## HexSH adsorbed on bare W(110), coverage 0.88 × 10¹⁴ cm⁻², molecular state
vdW-DF2 results
remark: at best metastable, as a reacted form is lower in r2SCAN+rVV10
min. d(S–W), adsorbate S to surface W: 2.54 angstrom